{"formula": "CoIn4", "sg": "R-3m", "case": "In-site Cd (Cd_{In}) (12-fold site), 1 in 28", "xc": "r2SCAN+rVV10", "density of states within about 0.4 eV of the Fermi level [states/eV per atom]": 0.419}
{"formula": "Co7Pd3", "sg": "P-6m2", "xc": "AM05", "density of states within about 0.4 eV of the Fermi level [states/eV per atom]": 1.092, "spin polarisation near the Fermi level [%]": -65.91, "largest spin moment on one atom [μB]": 1.881}